First-principles data

## ordered Cs$_{0.5}$Rb$_{0.5}$In$_{0.5}$Ga$_{0.5}$O$_{2}$ (space group I-4, tetragonal)
HSE06+BSE results
exciton binding energy (lowest direct state): 0.585 eV
lowest dipole-allowed exciton energy: 3.392 eV
refractive index at λ = 589 nm from the Bethe–Salpeter equation: 1.962

## barium oxide BaO$_{2}$ (space group Cmcm, orthorhombic), uniaxially strained by -1.2% along [010]
HSE06+BSE results
exciton binding energy (lowest direct state): 1.776 eV
refractive index at λ = 589 nm from the Bethe–Salpeter equation: 1.897
measured: unstrained BaO2 (I4/mmm): refractive index = 1.775 (at 589 nm, middle principal value)

## Ba$_{2}$GeO$_{6}$Ti (space group Fm-3m, cubic)
HSE06+BSE results
exciton binding energy (lowest direct state): 0.612 eV
refractive index at λ = 589 nm from the Bethe–Salpeter equation: 2.401

## scheelite-type CaO$_{4}$W
HSE06+BSE results
exciton binding energy (lowest direct state): 1.419 eV
lowest dipole-allowed exciton energy: 4.164 eV
refractive index at λ = 589 nm from the Bethe–Salpeter equation: 2.090
measured: refractive index = 1.92 (scheelite, at 589 nm, mean index)

## bismuth niobium oxide BiNbO$_{4}$ (space group Cmc2$_{1}$, orthorhombic)
HSE06+BSE results
exciton binding energy (lowest direct state): 0.378 eV
refractive index at λ = 589 nm from the Bethe–Salpeter equation: 2.520

## hexagonal close-packed Ar, at p = 4 GPa
G0W0+BSE results
exciton binding energy (lowest direct state): 1.563 eV
lowest dipole-allowed exciton energy: 11.92 eV
refractive index at λ = 589 nm from the Bethe–Salpeter equation: 1.475
measured: Ar (solid, Fm-3m) at ambient pressure: exciton binding energy = 2.08 eV (20 K, n = 1 exciton, including central cell correction, vacuum ultraviolet reflectance), refractive index = 1.29 (at 488 nm, 60 K)

## strontium gold oxide SrAuO$_{2}$ (space group C2/m, monoclinic)
HSE06+BSE results
exciton binding energy (lowest direct state): 1.109 eV

## BaSrV2O7 (space group C2)
HSE06+BSE results
exciton binding energy (lowest direct state): 2.192 eV
lowest dipole-allowed exciton energy: 3.359 eV
refractive index at λ = 589 nm from the Bethe–Salpeter equation: 1.938

## scheelite-type O$_{4}$VY (space group I4$_{1}$/a, tetragonal), ε = +2% along [001], all other strain components zero
HSE06+BSE results
exciton binding energy (lowest direct state): 1.063 eV
lowest dipole-allowed exciton energy: 3.730 eV
refractive index at λ = 589 nm from the Bethe–Salpeter equation: 2.256
measured: unstrained O4VY (tetragonal, I41/amd): refractive index = 2.1 (single crystal, average index)

## Ge$_{2}$LaO$_{8}$Ta (space group I-4m2, tetragonal)
HSE06+BSE results
remark: doubtful
exciton binding energy (lowest direct state): 0.629 eV
refractive index at λ = 589 nm from the Bethe–Salpeter equation: 2.140

## rubidium indium tungsten oxide RbInW$_{2}$O$_{8}$ (space group P-3m1, trigonal)
G0W0+BSE results
exciton binding energy (lowest direct state): 2.372 eV
lowest dipole-allowed exciton energy: 4.675 eV
refractive index at λ = 589 nm from the Bethe–Salpeter equation: 1.744

## scheelite O$_{4}$SrW (space group I4$_{1}$/a, tetragonal), uniaxially strained by +0.75% along [110]
HSE06+BSE results
exciton binding energy (lowest direct state): 1.805 eV
lowest dipole-allowed exciton energy: 4.592 eV
refractive index at λ = 589 nm from the Bethe–Salpeter equation: 1.947
measured: unstrained O4SrW (scheelite, I41/a): refractive index = 1.8696 (at 546.1 nm, in the basal plane)